With AM05, we obtain for a neutral Si vacancy in Si2N2O in Cmc21 (30-atom cell) a total spin magnetic moment of the cell of 4 μB and a maximum site-projected spin moment of 0.780 μB.
With PBE, we obtain for Li_Nb⁰ in rhombohedral ordered LiTa₀.₅Nb₀.₅O₃ in R3, #146 (40 atoms/cell) a total spin magnetic moment of the cell of 4 μB and a maximum site-projected spin moment of 0.720 μB.
Calculations on Ti_V in monoclinic CoV₂O₆ in C2/m, #12 (substituted fraction x = 1/6) with PBEsol+U yield a total spin magnetic moment of the cell of 10 μB and a maximum site-projected spin moment of 3.030 μB.
With rSCAN, we obtain for V_N⁰ (next to 1 Al and 3 Y) in rhombohedral Y₂AlN₃ in R3, #146 (24 atoms/cell) a total spin magnetic moment of the cell of 1 μB and a maximum site-projected spin moment of 0.169 μB.
With vdW-DF, we obtain for V_Nb⁰ (site 1 of 2) in monoclinic CaZrNb₂O₈ in C2, #5 (24 atoms/cell) a total spin magnetic moment of the cell of 5 μB and a maximum site-projected spin moment of 0.998 μB.
Calculations on O_N in cubic AlN in F4̄3m, #216 (substituted fraction x = 1/27) with AM05 (remark: doubtful) yield a total spin magnetic moment of the cell of 0.001 μB and a maximum site-projected spin moment of 0.000 μB.
With r2SCAN, we obtain for In_Cd in sphalerite-type CdSe (substituted fraction x = 1/16) (remark: doubtful: the moment doesn't fit the electron count, so bands are partly filled on this k-mesh) a total spin magnetic moment of the cell of 0.750 μB and a maximum site-projected spin moment of 0.155 μB.
With PBE, we obtain for N_O (site 3 of 3) in β-Li₃AsO₄ (substituted fraction x = 1/16) a total spin magnetic moment of the cell of 0.999 μB and a maximum site-projected spin moment of 0.547 μB.
With LDA, we obtain for N_O in rhombohedral perovskite LaAlO₃ (N doping level: 8.33%) a total spin magnetic moment of the cell of 1 μB and a maximum site-projected spin moment of 0.504 μB.
With PBE, we obtain for C_N (site 3 of 8) in monoclinic ordered Si₂.₅Ge₀.₅N₄ in Pm, #6 (substituted fraction x = 1/16) a total spin magnetic moment of the cell of 1 μB and a maximum site-projected spin moment of 0.391 μB.
With HSE06, we obtain for Ga_Cd in orthorhombic CaCdSSe in Pmm2, #25 (Ga doping level: 25%) (remark: doubtful) a total spin magnetic moment of the cell of 0.250 μB and a maximum site-projected spin moment of 0.068 μB.
Calculations on O_Cl in cubic Ca₃AsCl₃ in Pm3̄m, #221 (substituted fraction x = 1/12) with SCAN (remark: doubtful: the moment doesn't fit the electron count, so bands are partly filled on this k-mesh) yield a total spin magnetic moment of the cell of 0.778 μB and a maximum site-projected spin moment of 0.077 μB.
Calculations on Cd_Ga (site 2 of 3) in trigonal In₂Ga₃AlN₆ in P3m1, #156 (Cd doping level: 16.7%) with revPBE (remark: doubtful) yield a total spin magnetic moment of the cell of 0.451 μB and a maximum site-projected spin moment of 0.154 μB.
Calculations on V_B⁰ in trigonal SbBN₂ in P3̄m1, #164 (32 atoms/cell) with rev-vdW-DF2 (remark: doubtful: the moment doesn't fit the electron count, so bands are partly filled on this k-mesh) yield a total spin magnetic moment of the cell of 1.326 μB and a maximum site-projected spin moment of 0.307 μB.
With r2SCAN, we obtain for a neutral As vacancy (site 3 of 6) in In5AlAs6 in P3m1 (36-atom cell) (remark: doubtful) a total spin magnetic moment of the cell of 1 μB.
Calculations on S_Cl in monoclinic FeOCl in P2/c, #13 (substituted fraction x = 1/12) with LDA+U yield a total spin magnetic moment of the cell of 1 μB and a maximum site-projected spin moment of 4.010 μB.
With revPBE+D3(BJ), we obtain for P_S in trigonal ordered CdS₀.₅Se₀.₅ in P3m1, #156 (substituted fraction x = 1/9) (remark: doubtful) a total spin magnetic moment of the cell of 0.207 μB and a maximum site-projected spin moment of 0.068 μB.
With BLYP, we obtain for P_O (site 2 of 4) in rhombohedral CdZn₂O₃ in R3, #146 (substituted fraction x = 1/12) a total spin magnetic moment of the cell of 1 μB and a maximum site-projected spin moment of 0.520 μB.
With PBEsol, we obtain for V_C⁰ (site 1 of 6) in trigonal ordered Sn₀.₅Si₀.₅C in P3m1, #156 (36 atoms/cell) (remark: doubtful: the moment doesn't fit the electron count, so bands are partly filled on this k-mesh) a total spin magnetic moment of the cell of 1.631 μB and a maximum site-projected spin moment of 0.158 μB.
Calculations on Sc_Ti in orthorhombic Li₄TiO₄ in Cmcm, #63 (substituted fraction x = 1/4) with PBE yield a total spin magnetic moment of the cell of 1 μB and a maximum site-projected spin moment of 0.164 μB.
Calculations on a neutral Mg vacancy in β-MgCl2 in P-3m1 (27-atom cell) with rev-vdW-DF2 yield a total spin magnetic moment of the cell of 1.93 μB and a maximum site-projected spin moment of 0.224 μB.
With r2SCAN, we obtain for As substituting for O (site 5 of 7) in SnP2O7 in P-1 (1 in 28) a total spin magnetic moment of the cell of 1 μB and a maximum site-projected spin moment of 0.314 μB.
Calculations on Sb_S in trigonal HgS in P3₂21, #154 (substituted fraction x = 1/12) with r2SCAN yield a total spin magnetic moment of the cell of 1 μB and a maximum site-projected spin moment of 0.273 μB.
Calculations on V_Ti⁰ in cubic SrTiO₃ in Pm3̄m, #221 (40 atoms/cell) with PBE (remark: doubtful: the moment doesn't fit the electron count, so bands are partly filled on this k-mesh) yield a total spin magnetic moment of the cell of 3.333 μB and a maximum site-projected spin moment of 0.400 μB.